formula  symmetry  case  functional  surface energy [J m-2]
AlSc2N3  Immm, No. 71  (001) surface plane, 18.3 Å film  DFT (PBE)  2.6
OsRuAl4  C2/m  (110) surface, 11.8 Å film  DFT (PBEsol)  2.5
Ni2GeSi  Pmm2, No. 25  (110) surface plane, 6.8 Å film  DFT (PBEsol)  1.0
MgC2  I4/mmm  (001) surface, 14.1 Å film  DFT (PBE)  1.0